compound & space group & method & result \\
\hline
cadmium uranium titanium oxide CdUTiO6 & P-31c & hybrid DFT (HSE06) & theoretical least direct gap 3.84 eV; theoretical band gap with spin-orbit coupling 3.54 eV; theoretical least direct gap with spin-orbit coupling 3.62 eV \\
lead magnesium sulfide PbMgS2 & R-3m & hybrid DFT (HSE06) & theoretical least direct gap 2.04 eV; theoretical band gap with spin-orbit coupling 1.15 eV; theoretical least direct gap with spin-orbit coupling 1.70 eV \\
cesium rubidium gallium bromide Cs2RbGaBr4 & Imma & hybrid DFT (HSE06) & theoretical least direct gap 4.16 eV; theoretical band gap with spin-orbit coupling 4.14 eV \\
Sr2RhPuO6 & P21/c & hybrid DFT (HSE06) & theoretical least direct gap 1.89 eV \\
NaPu(SO4)2 & I-4 & DFT (r2SCAN) & theoretical least direct gap 0.90 eV; theoretical band gap with spin-orbit coupling 0.72 eV \\
Nb3SICl6 & P3m1 & hybrid DFT (HSE06) & theoretical least direct gap 1.68 eV; theoretical band gap with spin-orbit coupling 1.68 eV; theoretical least direct gap with spin-orbit coupling 1.68 eV \\
C8H10N4NiO6 & P2_1/c & hybrid DFT (HSE06) & theoretical least direct gap 5.07 eV \\
Ba5OS4 & I4 & r²SCAN+rVV10 & theoretical least direct gap 2.65 eV \\